HISS run on zinc-blende GaAs, complex of the arsenic vacancy and zinc on the gallium site, net spin 1 μB at charge +1 and 0 μB at charge 0, in a metastable form at charge 0 (remark: one charge is never the lowest (negative U); one vibration describes it poorly; from an extrapolated curve; such barriers missed their lab check, and real ones can be far lower) finished: Marcus barrier height for hole trapping at the defect with charge 0 = 0.05 eV